First-principles data

compound & symmetry & theory & remark & near-Fermi-level density of states (DOS, window half-width ≈ 0.4 eV) [states/eV per atom] \\
\hline
InY3P2N2 & P4/mmm & GGA-PBEsol & - & 0.175 \\
CuRh2S4 (copper rhodium sulfide) & I41/amd & GGA-PBEsol & doubtful & 0.477 \\